Computed values

bare Cu(111) versus methylated amorphous SiO2 (a model of SiOCH), with 2.8 Si-CH3 and 1.4 OH per nm², initial uptake of bis(cyclopentadienyl)cobalt after the inhibitor acetylacetone (enol) (100 Pa; a full layer wherever it stays), precursor at 10 Pa; transition-state theory on r2SCAN+rVV10 (no better than guessing on published processes) (remark: this method missed its lab check on sticking probabilities; first steps on ideal surfaces, not a film's selectivity; one patch of a glass that a learned potential made; the slab may have a lower form; this approach missed its lab check on selectivity; uptake on Cu(111) is rough); log10(R_Cu(111)/R_SiOCH) for uptake at 150 °C -1.0